Simulation summary

[r²SCAN] GaN, phosphorus interstitial defect, neutral, 1 unpaired electron: d_NN(P–N) = 1.61 Å, bond-stretching force constant k between P and its nearest N neighbor = 33.7 eV/Å², d_NN(P–Ga) = 2.16 Å, bond-stretching force constant k between P and its nearest Ga neighbor = 15.7 eV/Å², distance between P and its 2nd closest neighboring Ga atom = 2.17 Å, bond-stretching force constant between phosphorus and its 2nd closest gallium atom = 14.7 eV/Å²